Relaxed structures from a DFT study of these cases:
- H2O adsorbed on a full inhibitor layer of 3-hexyne (bound by hexyne → C6H9* + ½ H2; 3.0 per nm²) on bare Pt(111)
- the reaction C6H9* + H2O → hexyne + OH* at a full inhibitor layer of 3-hexyne (bound by hexyne → C6H9* + ½ H2; 3.0 per nm²) on bare Pt(111)

They can include metastable forms and reference structures, such as a clean host or a free molecule. Learned potentials proposed many of the starting structures, and made any amorphous part.

A slab (C30H47OPt100), relaxed in r2SCAN+rVV10 with the first 50 atoms held:
178
Lattice="13.878 0 0 -6.939 12.0187 0 0 0 27.5" pbc="T T F"
Pt 0 1.602 6
Pt 2.776 1.602 6
Pt 5.551 1.602 6
Pt 8.327 1.602 6
Pt 11.102 1.602 6
Pt -1.388 4.006 6
Pt 1.388 4.006 6
Pt 4.163 4.006 6
Pt 6.939 4.006 6
Pt 9.715 4.006 6
Pt -2.776 6.41 6
Pt 0 6.41 6
Pt 2.776 6.41 6
Pt 5.551 6.41 6
Pt 8.327 6.41 6
Pt -4.163 8.814 6
Pt -1.388 8.814 6
Pt 1.388 8.814 6
Pt 4.163 8.814 6
Pt 6.939 8.814 6
Pt -5.551 11.217 6
Pt -2.776 11.217 6
Pt 0 11.217 6
Pt 2.776 11.217 6
Pt 5.551 11.217 6
Pt 1.388 0.801 8.266
Pt 4.163 0.801 8.266
Pt 6.939 0.801 8.266
Pt 9.715 0.801 8.266
Pt 12.49 0.801 8.266
Pt 0 3.205 8.266
Pt 2.776 3.205 8.266
Pt 5.551 3.205 8.266
Pt 8.327 3.205 8.266
Pt 11.102 3.205 8.266
Pt -1.388 5.609 8.266
Pt 1.388 5.609 8.266
Pt 4.163 5.609 8.266
Pt 6.939 5.609 8.266
Pt 9.715 5.609 8.266
Pt -2.776 8.012 8.266
Pt 0 8.012 8.266
Pt 2.776 8.012 8.266
Pt 5.551 8.012 8.266
Pt 8.327 8.012 8.266
Pt -4.163 10.416 8.266
Pt -1.388 10.416 8.266
Pt 1.388 10.416 8.266
Pt 4.163 10.416 8.266
Pt 6.939 10.416 8.266
Pt 5.501 0.029 10.535
Pt 1.394 2.436 10.499
Pt 6.889 2.42 10.523
Pt 9.69 2.43 10.468
Pt -1.392 2.478 10.49
Pt 8.278 4.788 10.541
Pt 11.073 4.84 10.524
Pt -1.361 7.203 10.521
Pt 6.902 7.224 10.524
Pt 0.019 9.604 10.504
Pt 2.773 9.582 10.547
Pt 5.546 9.596 10.546
Pt 8.315 9.611 10.531
Pt -2.786 9.665 10.484
Pt 1.435 11.982 10.534
Pt 4.194 12.001 10.484
Pt 2.746 0.049 10.564
Pt 4.147 2.43 10.579
Pt 0.046 4.823 10.584
Pt 2.783 4.833 10.597
Pt 5.486 4.827 10.556
Pt -4.117 7.234 10.553
Pt 1.381 7.203 10.63
Pt 4.15 7.229 10.632
Pt 6.964 11.97 10.6
Pt -0.098 1.648 12.701
Pt 8.289 1.61 12.702
Pt 11.052 1.638 12.659
Pt 8.297 6.455 12.721
Pt -1.441 8.922 12.714
Pt -0.058 11.269 12.738
Pt -4.222 8.809 12.797
Pt 2.679 1.646 12.878
Pt 5.544 1.583 12.937
Pt -1.516 4.03 12.873
Pt 9.6 3.964 12.892
Pt 1.2 4.098 12.907
Pt 6.902 4.057 12.864
Pt -2.879 6.489 12.896
Pt 4.091 8.849 12.916
Pt 6.853 8.829 12.923
Pt -2.787 11.292 12.902
Pt 2.708 11.304 12.921
Pt 5.564 11.303 12.88
Pt 4.06 4.093 12.993
Pt -0.067 6.536 12.978
Pt 2.678 6.534 13.029
Pt 5.5 6.479 12.957
Pt 1.28 8.894 12.976
Pt -5.605 11.271 13.02
C -2.079 5.165 14.429
C -4.678 9.868 14.423
C 2.034 2.69 14.47
C 2.631 3.943 14.454
C 5.473 4.109 14.464
C 6.125 5.344 14.518
C -1.386 6.38 14.491
C 3.604 10.063 14.452
C -3.874 10.992 14.544
C 4.362 11.233 14.468
C 6.003 1.738 14.935
C 9.843 3.655 14.919
H 7.094 1.778 14.97
H 10.193 2.631 15.049
C 6.938 9.006 14.973
C 1.304 9.254 15.016
C 2.824 6.368 15.074
H -0.727 2.752 15.239
H 6.357 9.895 15.192
H 0.646 10.108 15.182
H 11.779 1.12 15.289
H 3.8 6.773 15.332
H 8.866 3.732 15.398
H 7.638 6.543 15.439
H 6.439 8.15 15.415
H -1.156 8.312 15.38
H 5.655 0.847 15.458
H 1.07 1.073 15.462
C 5.454 3.029 15.511
C 10.844 4.657 15.474
H 2.052 7.001 15.497
H 0.865 8.39 15.508
C 8.363 9.197 15.47
C 2.706 9.563 15.539
H 8.256 0.155 15.588
C 11.412 0.154 15.639
C 2.661 4.939 15.566
H 3.662 0.663 15.706
C 1.292 2.123 15.66
C 6.937 5.756 15.719
C -1.491 7.314 15.669
H 8.834 8.231 15.691
H 4.424 2.878 15.845
H 10.322 5.525 15.896
H -2.553 7.417 15.924
H -1.585 10.773 15.944
C -3.576 11.646 15.858
H 7.55 4.902 16.025
H 3.165 8.669 15.968
H 10.416 0.319 16.061
C -0.007 2.822 16.057
H 1.735 4.843 16.139
H 0.126 3.881 16.274
H 11.418 4.204 16.296
H 3.474 4.68 16.257
H 2.64 10.304 16.345
H 6.038 3.333 16.392
H -5.514 9.777 16.406
H 6.435 11.615 16.403
H 1.992 2.155 16.507
H -4.477 11.653 16.481
O 8.235 0.199 16.556
H 0.327 6.626 16.644
C -2.474 10.859 16.575
H 7.43 0.693 16.735
H 5.405 7.001 16.664
C 5.396 11.646 16.739
H -2.811 9.846 16.806
H -0.426 2.339 16.943
C 6.077 6.179 16.912
C -0.72 6.809 16.888
H 5.11 10.64 17.055
H 5.464 5.351 17.272
H -1.142 5.875 17.265
H -2.196 11.35 17.511
H 12.278 0.282 17.611
H 6.717 6.506 17.735
H -0.756 7.547 17.693

A slab (C30H47OPt100), relaxed in r2SCAN+rVV10 with the first 50 atoms held:
178
Lattice="13.878 0 0 -6.939 12.0187 0 0 0 27.5" pbc="T T F"
Pt 0 1.602 6
Pt 2.776 1.602 6
Pt 5.551 1.602 6
Pt 8.327 1.602 6
Pt 11.102 1.602 6
Pt -1.388 4.006 6
Pt 1.388 4.006 6
Pt 4.163 4.006 6
Pt 6.939 4.006 6
Pt 9.715 4.006 6
Pt -2.776 6.41 6
Pt 0 6.41 6
Pt 2.776 6.41 6
Pt 5.551 6.41 6
Pt 8.327 6.41 6
Pt -4.163 8.814 6
Pt -1.388 8.814 6
Pt 1.388 8.814 6
Pt 4.163 8.814 6
Pt 6.939 8.814 6
Pt -5.551 11.217 6
Pt -2.776 11.217 6
Pt 0 11.217 6
Pt 2.776 11.217 6
Pt 5.551 11.217 6
Pt 1.388 0.801 8.266
Pt 4.163 0.801 8.266
Pt 6.939 0.801 8.266
Pt 9.715 0.801 8.266
Pt 12.49 0.801 8.266
Pt 0 3.205 8.266
Pt 2.776 3.205 8.266
Pt 5.551 3.205 8.266
Pt 8.327 3.205 8.266
Pt 11.102 3.205 8.266
Pt -1.388 5.609 8.266
Pt 1.388 5.609 8.266
Pt 4.163 5.609 8.266
Pt 6.939 5.609 8.266
Pt 9.715 5.609 8.266
Pt -2.776 8.012 8.266
Pt 0 8.012 8.266
Pt 2.776 8.012 8.266
Pt 5.551 8.012 8.266
Pt 8.327 8.012 8.266
Pt -4.163 10.416 8.266
Pt -1.388 10.416 8.266
Pt 1.388 10.416 8.266
Pt 4.163 10.416 8.266
Pt 6.939 10.416 8.266
Pt 5.502 0.033 10.537
Pt 1.396 2.433 10.492
Pt 6.886 2.422 10.528
Pt 9.685 2.431 10.47
Pt -1.396 2.479 10.486
Pt 8.276 4.785 10.544
Pt 11.073 4.838 10.527
Pt -1.362 7.204 10.524
Pt 6.903 7.22 10.524
Pt 0.018 9.608 10.506
Pt 2.772 9.587 10.549
Pt 5.546 9.594 10.541
Pt 8.32 9.603 10.53
Pt -2.784 9.664 10.484
Pt 1.433 11.986 10.539
Pt 4.193 12.002 10.482
Pt 2.75 0.049 10.563
Pt 4.147 2.433 10.585
Pt 0.042 4.827 10.575
Pt 2.785 4.837 10.594
Pt 5.483 4.826 10.563
Pt -4.114 7.227 10.555
Pt 1.378 7.21 10.629
Pt 4.147 7.233 10.634
Pt 6.967 11.964 10.591
Pt -0.103 1.642 12.684
Pt 8.278 1.617 12.71
Pt 11.048 1.641 12.657
Pt 8.3 6.449 12.722
Pt -1.437 8.919 12.717
Pt -0.062 11.275 12.743
Pt -4.214 8.792 12.796
Pt 2.676 1.643 12.883
Pt -1.502 4.014 12.88
Pt 9.605 3.966 12.899
Pt 1.205 4.092 12.868
Pt 6.895 4.057 12.873
Pt -2.872 6.471 12.91
Pt 6.855 8.825 12.917
Pt 4.093 8.864 12.922
Pt -2.786 11.288 12.896
Pt 2.707 11.315 12.928
Pt 5.568 11.299 12.863
Pt 5.532 1.59 12.952
Pt 4.044 4.099 13.017
Pt -0.06 6.538 12.976
Pt 2.678 6.547 13.025
Pt 5.499 6.484 12.954
Pt 1.285 8.906 12.983
Pt -5.599 11.261 13.007
C -2.046 5.141 14.439
C -4.679 9.85 14.415
C 2.008 2.678 14.47
C 2.594 3.935 14.462
C 5.461 4.127 14.475
C 6.122 5.357 14.521
C -1.372 6.368 14.495
C 3.617 10.091 14.456
C -3.899 10.992 14.523
C 4.384 11.256 14.464
C 9.848 3.658 14.927
C 5.969 1.754 14.955
H 7.06 1.787 14.99
C 6.934 9.003 14.967
C 1.319 9.277 15.022
H 10.14 2.616 15.06
C 2.81 6.364 15.068
H 11.854 1.148 15.247
H 6.354 9.892 15.185
H 0.664 10.136 15.186
H 3.827 6.656 15.321
H 0.885 1.102 15.351
H 8.877 3.789 15.404
H 6.432 8.149 15.407
H -1.165 8.305 15.386
H 8.327 0.213 15.518
H 5.613 0.869 15.483
H 0.147 2.673 15.494
C 5.438 3.055 15.528
C 10.9 4.607 15.489
C 2.496 4.961 15.544
H 7.63 6.551 15.458
H 2.119 7.071 15.51
H 0.876 8.418 15.52
C 8.358 9.19 15.466
C 2.723 9.586 15.544
C 11.466 0.195 15.619
C 1.107 2.148 15.573
H 3.609 0.685 15.65
C 6.924 5.767 15.728
C -1.485 7.301 15.674
H 8.825 8.224 15.695
C -3.634 11.674 15.826
H 4.408 2.928 15.873
H 1.469 4.916 15.926
H -2.548 7.389 15.932
H 10.48 0.389 16.049
H 7.53 4.91 16.039
H 10.419 5.462 15.981
H 3.186 8.69 15.968
H -1.648 10.806 15.99
H 11.495 4.095 16.26
H 6.035 3.355 16.401
H 3.156 4.685 16.38
H -5.517 9.778 16.397
H 2.656 10.326 16.351
H 6.481 11.598 16.365
H -4.554 11.7 16.421
O 8.304 0.26 16.488
C -2.554 10.907 16.595
H 7.462 0.689 16.667
H 0.358 6.71 16.666
H 5.411 7.037 16.669
C 5.452 11.689 16.721
H -2.896 9.9 16.843
C 6.049 6.187 16.911
C -0.705 6.807 16.892
C 1.634 2.285 17.007
H 2.682 1.995 17.095
H 5.129 10.709 17.081
H 5.398 5.369 17.229
H -1.065 5.831 17.223
H 1.536 3.301 17.387
H -2.302 11.422 17.525
H 12.382 0.362 17.566
H 1.057 1.631 17.664
H -0.809 7.509 17.722
H 6.677 6.468 17.759

A slab (C30H45Pt100), relaxed in r2SCAN+rVV10 with the first 50 atoms held:
175
Lattice="13.878 0 0 -6.939 12.0187 0 0 0 27.5" pbc="T T F"
Pt 0 1.602 6
Pt 2.776 1.602 6
Pt 5.551 1.602 6
Pt 8.327 1.602 6
Pt 11.102 1.602 6
Pt -1.388 4.006 6
Pt 1.388 4.006 6
Pt 4.163 4.006 6
Pt 6.939 4.006 6
Pt 9.715 4.006 6
Pt -2.776 6.41 6
Pt 0 6.41 6
Pt 2.776 6.41 6
Pt 5.551 6.41 6
Pt 8.327 6.41 6
Pt -4.163 8.814 6
Pt -1.388 8.814 6
Pt 1.388 8.814 6
Pt 4.163 8.814 6
Pt 6.939 8.814 6
Pt -5.551 11.217 6
Pt -2.776 11.217 6
Pt 0 11.217 6
Pt 2.776 11.217 6
Pt 5.551 11.217 6
Pt 1.388 0.801 8.266
Pt 4.163 0.801 8.266
Pt 6.939 0.801 8.266
Pt 9.715 0.801 8.266
Pt 12.49 0.801 8.266
Pt 0 3.205 8.266
Pt 2.776 3.205 8.266
Pt 5.551 3.205 8.266
Pt 8.327 3.205 8.266
Pt 11.102 3.205 8.266
Pt -1.388 5.609 8.266
Pt 1.388 5.609 8.266
Pt 4.163 5.609 8.266
Pt 6.939 5.609 8.266
Pt 9.715 5.609 8.266
Pt -2.776 8.012 8.266
Pt 0 8.012 8.266
Pt 2.776 8.012 8.266
Pt 5.551 8.012 8.266
Pt 8.327 8.012 8.266
Pt -4.163 10.416 8.266
Pt -1.388 10.416 8.266
Pt 1.388 10.416 8.266
Pt 4.163 10.416 8.266
Pt 6.939 10.416 8.266
Pt 5.495 0.03 10.532
Pt 1.399 2.436 10.502
Pt 6.889 2.421 10.52
Pt 9.693 2.434 10.463
Pt -1.385 2.48 10.489
Pt 8.278 4.793 10.538
Pt 11.075 4.842 10.525
Pt -1.361 7.2 10.522
Pt 6.898 7.227 10.528
Pt 0.015 9.6 10.497
Pt 2.773 9.576 10.545
Pt 8.31 9.609 10.532
Pt -2.792 9.666 10.484
Pt 1.435 11.982 10.524
Pt 4.2 12.001 10.482
Pt 2.743 0.05 10.566
Pt 4.151 2.429 10.586
Pt 0.052 4.822 10.588
Pt 2.79 4.831 10.601
Pt 5.489 4.829 10.557
Pt -4.118 7.235 10.555
Pt 1.381 7.201 10.633
Pt 4.15 7.229 10.641
Pt 5.543 9.597 10.551
Pt 6.963 11.968 10.606
Pt 8.295 1.611 12.69
Pt 11.057 1.646 12.652
Pt -0.091 1.654 12.703
Pt 8.289 6.46 12.721
Pt -1.45 8.917 12.71
Pt -0.06 11.262 12.718
Pt -4.234 8.812 12.801
Pt 2.689 1.646 12.884
Pt -1.507 4.032 12.875
Pt 9.607 3.971 12.881
Pt 1.214 4.1 12.914
Pt 6.913 4.051 12.859
Pt -2.888 6.49 12.901
Pt 4.086 8.845 12.928
Pt 6.84 8.83 12.937
Pt -2.789 11.292 12.907
Pt 2.709 11.301 12.888
Pt 5.56 11.314 12.893
Pt 5.566 1.569 12.954
Pt 4.08 4.08 13
Pt -0.072 6.532 12.981
Pt 2.677 6.53 13.032
Pt 5.492 6.47 12.976
Pt 1.27 8.89 12.972
Pt -5.608 11.274 13.021
C -2.081 5.162 14.429
C -4.687 9.874 14.426
C 3.581 10.065 14.448
C 2.053 2.692 14.477
C 2.651 3.945 14.461
C 5.511 4.076 14.465
C 6.131 5.329 14.525
C -1.394 6.381 14.491
C -3.878 10.994 14.548
C 4.312 11.252 14.451
C 9.822 3.674 14.911
C 6.052 1.687 14.954
H 7.145 1.67 15.017
C 6.924 9.025 14.986
C 1.263 9.306 15.001
H 10.137 2.64 15.05
C 2.783 6.377 15.08
H 0.631 10.19 15.123
H -0.743 2.633 15.245
H 6.349 9.921 15.2
H 11.609 1.172 15.263
H 8.843 3.786 15.376
H 7.622 6.559 15.437
H 3.724 6.844 15.365
H 6.421 8.177 15.438
H -1.18 8.313 15.38
H 5.67 0.812 15.477
H 1.11 1.083 15.505
C 5.517 2.994 15.514
C 10.848 4.647 15.475
H 1.959 6.965 15.472
H 0.796 8.472 15.518
C 8.351 9.21 15.478
C 2.665 9.593 15.533
C 11.297 0.188 15.615
C 2.701 4.939 15.575
H 3.678 0.656 15.715
C 1.31 2.141 15.672
C 6.934 5.763 15.723
C -1.509 7.314 15.669
H 8.818 8.243 15.701
H 4.49 2.848 15.865
H 10.344 5.513 15.924
H -2.573 7.412 15.92
C -3.577 11.643 15.863
H 10.281 0.301 16.014
C -0.004 2.833 16.025
H 7.558 4.922 16.043
H 3.099 8.696 15.981
H -1.606 10.737 15.952
H 0.092 3.917 16.089
H 3.569 4.709 16.205
H 1.821 4.804 16.211
H 11.428 4.168 16.277
H 2.613 10.345 16.332
H 6.111 3.308 16.384
H -5.519 9.795 16.411
H 6.338 11.737 16.363
H 2 2.213 16.526
H -4.481 11.662 16.482
H 5.367 6.98 16.642
C -2.492 10.837 16.584
H 0.307 6.626 16.65
C 5.305 11.738 16.72
H -2.848 9.831 16.813
C 6.063 6.184 16.909
C -0.741 6.812 16.891
H -0.38 2.456 16.98
H 5.062 10.726 17.054
H 5.476 5.344 17.286
H -1.164 5.879 17.269
H -2.207 11.325 17.519
H 12.18 0.388 17.58
H 6.692 6.547 17.725
H -0.778 7.551 17.695

A slab (C24H37OPt100), relaxed in r2SCAN+rVV10 with the first 50 atoms held:
162
Lattice="13.878 0 0 -6.939 12.0187 0 0 0 27.5" pbc="T T F"
Pt 0 1.602 6
Pt 2.776 1.602 6
Pt 5.551 1.602 6
Pt 8.327 1.602 6
Pt 11.102 1.602 6
Pt -1.388 4.006 6
Pt 1.388 4.006 6
Pt 4.163 4.006 6
Pt 6.939 4.006 6
Pt 9.715 4.006 6
Pt -2.776 6.41 6
Pt 0 6.41 6
Pt 2.776 6.41 6
Pt 5.551 6.41 6
Pt 8.327 6.41 6
Pt -4.163 8.814 6
Pt -1.388 8.814 6
Pt 1.388 8.814 6
Pt 4.163 8.814 6
Pt 6.939 8.814 6
Pt -5.551 11.217 6
Pt -2.776 11.217 6
Pt 0 11.217 6
Pt 2.776 11.217 6
Pt 5.551 11.217 6
Pt 1.388 0.801 8.266
Pt 4.163 0.801 8.266
Pt 6.939 0.801 8.266
Pt 9.715 0.801 8.266
Pt 12.49 0.801 8.266
Pt 0 3.205 8.266
Pt 2.776 3.205 8.266
Pt 5.551 3.205 8.266
Pt 8.327 3.205 8.266
Pt 11.102 3.205 8.266
Pt -1.388 5.609 8.266
Pt 1.388 5.609 8.266
Pt 4.163 5.609 8.266
Pt 6.939 5.609 8.266
Pt 9.715 5.609 8.266
Pt -2.776 8.012 8.266
Pt 0 8.012 8.266
Pt 2.776 8.012 8.266
Pt 5.551 8.012 8.266
Pt 8.327 8.012 8.266
Pt -4.163 10.416 8.266
Pt -1.388 10.416 8.266
Pt 1.388 10.416 8.266
Pt 4.163 10.416 8.266
Pt 6.939 10.416 8.266
Pt 11.122 0.007 10.457
Pt 1.407 2.415 10.523
Pt 6.906 2.418 10.547
Pt 9.706 2.423 10.495
Pt -1.392 2.46 10.517
Pt 8.3 4.784 10.545
Pt 11.081 4.828 10.534
Pt -1.366 7.197 10.506
Pt 6.912 7.22 10.529
Pt -0.006 9.631 10.49
Pt 2.781 9.594 10.472
Pt 5.559 9.604 10.515
Pt 8.323 9.613 10.531
Pt -2.792 9.664 10.496
Pt 1.361 12.017 10.498
Pt 5.538 0.004 10.616
Pt 2.789 0.05 10.579
Pt 4.173 2.403 10.591
Pt 0.036 4.788 10.579
Pt 2.791 4.783 10.604
Pt 5.51 4.795 10.557
Pt -4.116 7.233 10.562
Pt 1.379 7.161 10.555
Pt 4.159 7.174 10.577
Pt -6.882 11.998 10.557
Pt -0.118 1.595 12.733
Pt 8.345 1.566 12.728
Pt 11.057 1.555 12.748
Pt 8.31 6.448 12.725
Pt -1.415 8.891 12.7
Pt 1.384 8.868 12.742
Pt 2.781 11.216 12.746
Pt -4.231 8.82 12.823
Pt 4.129 8.867 12.786
Pt 5.49 11.239 12.772
Pt 2.699 1.658 12.921
Pt 9.629 3.941 12.919
Pt -1.516 3.993 12.891
Pt 6.934 4.024 12.868
Pt 1.198 4.079 12.903
Pt -2.86 6.489 12.895
Pt -0.023 6.523 12.917
Pt 5.517 6.468 12.943
Pt 6.832 8.846 12.926
Pt 0.011 11.212 12.896
Pt -2.771 11.283 12.934
Pt 5.587 1.562 12.977
Pt 4.093 4.093 13.003
Pt 2.723 6.548 12.952
Pt -5.622 11.272 12.966
C 2.641 4.026 14.448
C -2.03 5.194 14.423
C -4.725 9.929 14.422
C 2.055 2.762 14.486
C 5.523 4.106 14.466
C 6.152 5.354 14.503
C -1.302 6.392 14.458
C -3.854 10.999 14.57
O 0.217 10.989 14.884
C 6.038 1.726 14.982
H 7.13 1.693 15.046
C 9.904 3.684 14.952
C 2.713 6.509 15.011
C 6.845 9.154 14.968
H 1.125 10.678 15.004
H 10.284 2.67 15.093
H 6.29 10.08 15.135
H -0.763 2.568 15.297
H 3.605 7.041 15.339
H 1.84 7.083 15.322
H -0.859 8.313 15.306
H 8.929 3.748 15.438
H 7.589 6.654 15.395
H 6.307 8.339 15.445
H 5.662 0.846 15.498
H 1.163 1.126 15.516
C 5.514 3.041 15.528
C 10.892 4.715 15.482
C 2.668 5.068 15.53
C 8.275 9.303 15.47
C -1.324 7.369 15.61
H 3.712 0.649 15.748
C 1.329 2.19 15.683
C 6.944 5.828 15.692
H 8.707 8.326 15.714
H -2.374 7.602 15.83
H 4.486 2.916 15.884
H 10.363 5.594 15.874
C -3.585 11.649 15.889
C -0.011 2.828 16.047
H 7.609 5.018 16.01
H 0.04 3.916 16.092
H -1.628 10.712 16.094
H 1.794 4.922 16.174
H 3.546 4.875 16.158
H -2.414 4.289 16.318
H 6.117 3.357 16.391
H -5.586 9.899 16.394
H 2.019 2.282 16.534
H -4.514 11.704 16.466
H 5.309 6.966 16.584
H 0.4 6.589 16.682
C -2.556 10.813 16.66
C 6.054 6.225 16.872
C -0.646 6.831 16.87
H -2.95 9.813 16.859
H -0.343 2.452 17.018
H -1.14 5.932 17.242
H 5.524 5.361 17.278
H -2.334 11.287 17.619
H 6.662 6.651 17.673
H -0.678 7.586 17.658

A slab (C24H37OPt100), relaxed in r2SCAN+rVV10 with the first 50 atoms held:
162
Lattice="13.878 0 0 -6.939 12.0187 0 0 0 27.5" pbc="T T F"
Pt 0 1.602 6
Pt 2.776 1.602 6
Pt 5.551 1.602 6
Pt 8.327 1.602 6
Pt 11.102 1.602 6
Pt -1.388 4.006 6
Pt 1.388 4.006 6
Pt 4.163 4.006 6
Pt 6.939 4.006 6
Pt 9.715 4.006 6
Pt -2.776 6.41 6
Pt 0 6.41 6
Pt 2.776 6.41 6
Pt 5.551 6.41 6
Pt 8.327 6.41 6
Pt -4.163 8.814 6
Pt -1.388 8.814 6
Pt 1.388 8.814 6
Pt 4.163 8.814 6
Pt 6.939 8.814 6
Pt -5.551 11.217 6
Pt -2.776 11.217 6
Pt 0 11.217 6
Pt 2.776 11.217 6
Pt 5.551 11.217 6
Pt 1.388 0.801 8.266
Pt 4.163 0.801 8.266
Pt 6.939 0.801 8.266
Pt 9.715 0.801 8.266
Pt 12.49 0.801 8.266
Pt 0 3.205 8.266
Pt 2.776 3.205 8.266
Pt 5.551 3.205 8.266
Pt 8.327 3.205 8.266
Pt 11.102 3.205 8.266
Pt -1.388 5.609 8.266
Pt 1.388 5.609 8.266
Pt 4.163 5.609 8.266
Pt 6.939 5.609 8.266
Pt 9.715 5.609 8.266
Pt -2.776 8.012 8.266
Pt 0 8.012 8.266
Pt 2.776 8.012 8.266
Pt 5.551 8.012 8.266
Pt 8.327 8.012 8.266
Pt -4.163 10.416 8.266
Pt -1.388 10.416 8.266
Pt 1.388 10.416 8.266
Pt 4.163 10.416 8.266
Pt 6.939 10.416 8.266
Pt 11.138 0.012 10.443
Pt 1.406 2.425 10.522
Pt 6.903 2.417 10.546
Pt 9.705 2.42 10.495
Pt -1.389 2.464 10.515
Pt 8.296 4.78 10.544
Pt 11.075 4.824 10.536
Pt -1.376 7.181 10.503
Pt 6.905 7.217 10.529
Pt -0.015 9.613 10.469
Pt 2.776 9.585 10.48
Pt 5.556 9.603 10.515
Pt 8.314 9.611 10.534
Pt -2.814 9.66 10.482
Pt 1.366 12.015 10.477
Pt 2.782 0.055 10.573
Pt 4.17 2.402 10.594
Pt 0.043 4.8 10.576
Pt 2.785 4.799 10.603
Pt 5.503 4.793 10.56
Pt -4.128 7.227 10.564
Pt 1.376 7.214 10.626
Pt 4.157 7.173 10.586
Pt -6.879 11.999 10.56
Pt -1.398 12.017 10.62
Pt 8.331 1.544 12.724
Pt -0.12 1.596 12.733
Pt 11.057 1.556 12.745
Pt 8.285 6.428 12.726
Pt -1.49 8.857 12.666
Pt 2.806 11.235 12.689
Pt -4.271 8.798 12.831
Pt 1.318 8.84 12.808
Pt 4.12 8.862 12.783
Pt -0.083 11.205 12.812
Pt 5.494 11.238 12.777
Pt 2.687 1.653 12.918
Pt 9.613 3.923 12.923
Pt -1.526 3.981 12.893
Pt 6.919 4.005 12.866
Pt 1.196 4.071 12.908
Pt -2.893 6.463 12.905
Pt -0.062 6.486 12.93
Pt 6.815 8.836 12.933
Pt -2.813 11.273 12.929
Pt 5.57 1.551 12.995
Pt 4.082 4.082 13.011
Pt 2.715 6.535 12.987
Pt 5.503 6.458 12.952
Pt -5.636 11.268 12.978
C -2.059 5.165 14.433
C -4.749 9.908 14.432
C 2.051 2.741 14.493
C 2.633 4.006 14.46
C 5.523 4.09 14.469
C 6.143 5.343 14.508
C -1.331 6.361 14.47
O 0.715 10.055 14.503
C -3.879 10.98 14.569
H 1.52 10.52 14.782
C 6.049 1.707 14.99
H 7.143 1.689 15.048
C 9.879 3.652 14.953
C 2.716 6.483 15.038
C 6.822 9.139 14.976
H 10.263 2.638 15.089
H 6.262 10.063 15.14
H -0.765 2.519 15.3
H -0.864 8.272 15.317
H 8.903 3.71 15.438
H 7.579 6.646 15.399
H 3.616 7.003 15.366
H 1.85 7.067 15.355
H 6.284 8.321 15.448
H 5.67 0.84 15.526
H 1.178 1.095 15.526
C 5.523 3.026 15.535
C 10.864 4.681 15.49
C 2.657 5.04 15.55
C 8.249 9.294 15.483
C -1.341 7.336 15.621
H 3.704 0.633 15.729
C 1.331 2.162 15.691
C 6.939 5.815 15.696
H 8.681 8.319 15.738
H -2.389 7.577 15.844
H 4.497 2.897 15.894
H 10.334 5.558 15.884
H -1.573 10.705 15.92
C -3.551 11.621 15.879
H 7.61 5.007 16.007
C -0.017 2.786 16.052
H 0.025 3.875 16.095
H 3.529 4.837 16.185
H 1.777 4.894 16.184
H -2.441 4.253 16.326
H 6.127 3.348 16.395
H -5.617 9.899 16.402
H 2.019 2.265 16.542
H -4.44 11.639 16.519
H 5.312 6.952 16.604
C -2.448 10.806 16.567
H 0.381 6.54 16.679
H -2.805 9.8 16.801
C 6.054 6.204 16.882
C -0.662 6.788 16.876
H -0.347 2.408 17.023
H -1.16 5.891 17.247
H 5.52 5.339 17.28
H -2.147 11.287 17.5
H 6.667 6.618 17.686
H -0.682 7.539 17.668
